First-principles data

cubic Y₂O₃ (No. 206), O self-interstitial, total magnetic moment 1 μB for q = +1 and 0 μB for q = 0 by DFT (r2SCAN) (remark: the host also self-traps holes; from an extrapolated curve; such barriers missed their lab check, and real ones can be far lower) => classical barrier to hole trapping by the defect in charge state 0, from configuration-coordinate curves 0.21 eV, Marcus hole-capture barrier, q = 0 0.22 eV
V_Pd at the Si-terminated (001) surface of MnP-type PdSi, unreconstructed surface, lowest-energy termination by PBEsol + transition-state theory with r2SCAN vibrations (remark: the same calculation in r2SCAN missed its lab check on pure metals' adatoms; its lowest form is Si vacancy plus Pd vacancy plus Si adatom; a lower path may exist; a lower form of the defect may exist; may depend on the cell's size; this ideal face wouldn't be stable in equilibrium) => log10 D_defect (cm²/s) at 300 °C, ∥ [010] -16.7
InAlP2 (P-4m2) with Si on 12.5% of the Al sites (1.4×10²¹ cm⁻³), ordered alloy, periodic array of neutral dopants, at the undoped r2SCAN lattice, no spin-orbit coupling by TASK on r2SCAN geometries (remark: the same calculation in HSE06 missed its lab check; the Fermi level is uncertain; the sampled k-points may miss some valleys) => Fermi level position above the VBM 2.692 eV
(0001) surface of β-Si₃N₄ bearing 6.0 NH₂ and 6.0 NH per square nanometer, band of the Si-N stretch of NH2 bonded to Hf and Si (the higher in wavenumber of 2 such; one mode per cell) at the reacting site before the step N-HfCl2(NH2)* + NH3 → N-HfCl(NH2)2* + HCl (earlier: HfCl4 binds at N-H and loses Cl as HCl, then NH3 replaces the grafted group's Cl with NH2, releasing HCl), supercell cross-section 1.5 nm² by DFT-PBEsol (remark: such values missed their lab check in r2SCAN+rVV10) => harmonic normal-mode frequency 826 cm-1